Computed values

Formula; System; Method; Remark; Result
amorphous SiO₂ surface carrying 4.1 × 10¹⁴ OH/cm²; band of the O-H stretch of OH bonded to Si (2 modes per cell) at the reacting site before the step O-H* + SiPh(OMe)3 → O-SiPh(OMe)2* + MeOH, in-plane cell area of 1.5 nm²; r2SCAN+rVV10; one small patch, and a learned potential made the glass; "mean length of the stretching bonds 0.959 Å; Cartesian force constant between the bond's two atoms (along the bond) 50.8 eV/Å²"
p(2×2) buckled-dimer reconstruction of clean Si(100); "band of the antisymmetric N-C stretch of CH3 bonded to N (mixed with the skeletal bend at Si bonded to N and three Si; rock of CH3 bonded to N; one mode per cell) at the reacting site after the step SiMe3(NMe2) → SiMe3* + NMe2*, in-plane cell area of 1.2 nm²"; rev-vdW-DF2; the product may have lower forms; mean length of the stretching bonds 1.455 Å